| compound | symmetry | system | theory | CBM deformation potential E_def [eV] |
|---|---|---|---|---|
| Rb2CuTaTe4 | Fddd | temperature: 600, bands: hse06, carriers: electrons, doping: 19 | strained cells' levels (r2SCAN, without spin-orbit coupling) | 0.5 |